When HfNiIrAl in #216 is calculated with r2SCAN meta-GGA, the electronic DOS at the Fermi energy is 0.045 per eV per atom. When MgIr₃P₂ in #12 is calculated with r2SCAN meta-GGA, the electronic DOS at the Fermi energy is 0.24 per eV per atom. We ran r2SCAN meta-GGA on VNi₆Rh₂ in #12 and found that its electronic DOS at the Fermi energy is 0.82 per eV per atom. We ran r2SCAN meta-GGA on elemental rubidium in #229 and found that its electronic DOS at the Fermi energy is 0.84 per eV per atom.